crystal	symmetry	case	theory	remark	result	lab value
GeSiC₂	P-6m2	+1% [0001] uniaxial strain, lateral dimensions fixed	PBEsol+D3(BJ)-ATM	-	static dielectric constant 19	-
ScTaO₄ (scandium tantalum oxide)	P2₁	biaxially strained by +4.5% in the (100) plane	GGA-PBEsol	-	longest distance from Ta to its first shell of neighbours 2.275 Å; strain normal to the (100) plane -3.022 %	-
VSn2	P6422	+2.4% uniaxial strain along [0001]	PW91	-	density of states within about 0.2 eV of the Fermi level 0.678 states/eV per atom; spin polarisation near the Fermi level 27.73 %; largest spin moment on one atom 0.685 μB	-
MnTiO₂Br₂	Pmm2	biaxially strained by -1% in the (001) plane	vdW-DF	-	net magnetic moment 0.8 μB per atom	-
intermetallic Ag₂In	P6₃/mmc	-	r²SCAN	-	formation energy 0.0 eV per atom	-
ilmenite LiNbO₃	-	-	r²SCAN	doubtful: it includes the strain energy of another functional's geometry	formation energy -2.8 eV per atom	LiNbO3 (R3c): formation enthalpy = -1338 kJ/mol, or -2.774 eV/atom
YSc₂N₃ (yttrium scandium nitride)	P-3m1	uniaxial [1-100] strain of +1.6%	GGA-PBE	without LO-TO splitting	highest zone-center phonon frequency 595 cm⁻¹	-
La₂LuScO₆ (lanthanum lutetium scandium oxide)	Cm	-	GGA-PBE	-	mean distance from the Sc site to its 4 nearest neighbours 2.109 Å	-